First-principles data

Formula & Space group & System & Functional & Remark & Result \\
\hline
YScSe$_2$ & R3m & (11$\bar{2}$0) facet, 7.6 Å slab & r²SCAN+SOC & doubtful: it includes the strain energy of another functional's geometry & surface energy 1.0 J/m2 \\
La$_2$PtPd$_2$ & Immm & (001) facet, 12.1 Å slab & HSE & doubtful: it includes the strain energy of another functional's geometry & surface energy 1.4 J/m2 \\
Sr2Ca2SbBiO & I4mm & (100) surface, 7.1 Å film & SevenNet-l3i5+D3(BJ) (machine-learned potential) & - & surface energy 0.9 J/m2 \\
AuAgIn$_2$Te$_4$ & Fmm2 & - & r²SCAN & - & lattice constant a 9.103 Å; lattice constant b 9.108 Å; lattice constant c 13.00 Å; density 6.439 g/cm³; mean distance to the nearest neighbour 2.766 Å; mean distance from Ag to its 4 nearest neighbours 2.777 Å \\